Computed values

Compound	Symmetry	Method	Result
C8H20Br2CoN4O4	P21/c	r²SCAN+rVV10	closest H–O contact distance 0.98 Å; closest H–C contact distance 1.08 Å; closest N–C contact distance 1.28 Å; closest N–Co contact distance 2.12 Å; closest H–Br contact distance 2.18 Å
KCuC2O6	R-3	DFT (r2SCAN)	valence-band effective DOS at room temperature 6.4e+20 per cm³; spacing between the uppermost valence band and the next one of like spin 0.10 eV; depth of the opposite-spin valence-band top below the VBM 0.02 eV